| formula | symmetry | system | method | remark | result |
|---|---|---|---|---|---|
| trigonal Mg₃Y₃Ir₂Zn | P31m | Zr_Y defect, 1 in 9 | BEEF-vdW | - | mean density of states in a window of roughly ±0.4 eV centred on EF 0.677 states/eV per atom |
| monoclinic Bi₃SbSeTe₅ | Cm | neutral Vac_Bi defect (site 2 of 3), 30-atom cell | rVV10 | doubtful | M_tot per cell 0.409 μ_B; highest spin magnetic moment among all atomic sites 0.095 μ_B |
| tetragonal Zr₂AuZn | P4/mmm | - | r2SCAN | - | calculated band gap 0.00 eV |
| TiNi2Si6 | P-3m1 | - | HISS | - | mean density of states in a window of roughly ±0.4 eV centred on EF 0.264 states/eV per atom |
| hexagonal Hf₃Ti₂In₃ | P6₃/mcm | - | HSE06 | - | mean density of states in a window of roughly ±0.4 eV centred on EF 0.731 states/eV per atom; G_Hill 59.19 GPa; aggregate Young's modulus Y (VRH) 151.7 GPa; c11 196.3 GPa; c12 101.9 GPa; c13 55.82 GPa |
| tetragonal MnFeIr₂Co₂Ga₂ | P4̄m2 | Cu_Mn defect, 1 in 4 | PBEsol | doubtful | M_tot per cell 31.78 μ_B |
| trigonal La₃BiSe₂ | P3̄m1 | (101̄0) surface, 15.2 Å film | SCAN+rVV10 | - | mean density of states in a window of roughly ±0.2 eV centred on EF 0.535 states/eV per atom |
| monoclinic La₄LuScO₉ | Cm | - | HSE06 | - | cell parameter a 18.84 Å; b lattice parameter 3.935 Å; unit-cell edge length c 6.461 Å |
| cubic ZrRuNiIn | F4̄3m | - | PBEsol | - | formation enthalpy -0.36 eV/atom |
| trigonal SnGeTe₃ | P3̄1m | neutral Sn_Ge defect, 30-atom cell, from the pure elements | optB86b-vdW | doubtful: it includes the strain energy of another functional's geometry | defect formation energy 0.00 eV |
| tetragonal Mn₂Ge | I4/mmm | - | PBEsol+SOC | - | mean density of states in a window of roughly ±0.2 eV centred on EF 1.130 states/eV per atom; highest spin magnetic moment among all atomic sites 2.334 μ_B; maximum absolute local orbital moment 0.021 μ_B |
| tetragonal Ta₄CoP | P4/mcc | (101) surface, 5.7 Å film | HSE06 | doubtful: it includes the strain energy of another functional's geometry | E_surf 2.77 J m⁻² |